Computed values

Calculations on wurtzite GaN with La on 33.3% of the cation sites ((0001) film at +1% biaxial strain, one quasi-random Ga32La16N48 cell) with r2SCAN+rVV10 yield a density of 6.237 g/cm³, an effective polar phonon frequency (perpendicular to c) of 366 cm-1 and an effective polar phonon frequency (along c) of 328 cm-1. With DD-PBE0 on HSE06 geometries, we obtain for the Ga_Zn–V_Zn complex in InGaZnO₄ [P2/m] (Ga and Zn ordered in rows, charge 0, spin 1/2, about Cs symmetry, nucleus: Ga with 5 O at 1.86 to 2.15 Å, 4.47 Å from the atom with the most spin, mean of 2 alike) (remark: this charge is never the stable one) a quadrupole coupling eQVzz/h of ⁶⁹Ga of 14.2 MHz and a net spin on the atom (in its Voronoi cell) of 0.000 electrons. Calculations on Ti(HI)(NH)I(a) → Ti(NH)I(a) + HI(a), TiN(100), N/Ti termination with rev-vdW-DF2 yield a Ti-I distance in the transition state (breaking bond) of 3.63 Å, a magnitude of the transition state's imaginary frequency (rigid slab) of 46 cm-1, a net Bader charge on the adsorbate in the transition state of -0.25 e and a zero-point correction to the forward barrier of 0.01 eV. Calculations on N on O's site next to interstitial H in rutile GeO2 [P42/mnm] (charge +1, spin 1/2, about Cs symmetry, nucleus: Ge with 5 O at 1.82 to 2.05 Å and 1 N at 1.90 Å, 1.9 Å from the atom with the most spin, mean of 2 alike) with DD-PBE0 on HSE06 geometries (remark: the isotropic part lacks core polarization) yield an isotropic ⁷³Ge hyperfine coupling a of 21.4 MHz and an axial ⁷³Ge hyperfine coupling b (A∥ = a + 2b) of 0.48 MHz. With r2SCAN+rVV10, we obtain for the tetragonal polymorph of HfO₂ (P42/nmc) with 12.5% of its cation sites taken by Y and 12.5% by Ta (zero external stress, random alloy modelled by one Hf₂₄Y₄Ta₄O₆₄ SQS) (remark: the tetragonal cell is distorted, and is tetragonal only on average) a density of 9.908 g/cm³ and an effective polar phonon frequency of 207 cm-1. Calculations on wurtzite AlN doped with 37.5% Sc on the cation sites (zero external stress, random alloy modelled by one Al₃₀Sc₁₈N₄₈ SQS) with r2SCAN+rVV10 yield a longitudinal sound speed along c at open circuit of 8.56 km/s. Calculations on the O-doped Σ3 (112)[1-10] symmetric tilt grain boundary of fcc Rh (solute coverage of 1.41 nm⁻²) with RPBE (remark: the same calculation in r2SCAN missed its lab check) yield a segregation energy from its most stable site in bulk Rh (negative if bound) (most stable site) of -0.90 eV. With PBE0-D3(BJ), we obtain for gaseous [GaH2(NEtMe)]2 a Ga-H distance (centre to ligand) of 1.558 Å, a shortest Ga-N distance (centre to ligand) of 2.016 Å, a longest Ga-N distance (centre to ligand) of 2.019 Å, an intrinsic atomic orbital charge on the central Ga of 0.50 e, a Bader charge on the central Ga of 1.35 e and a distance between the two central atoms of 2.872 Å.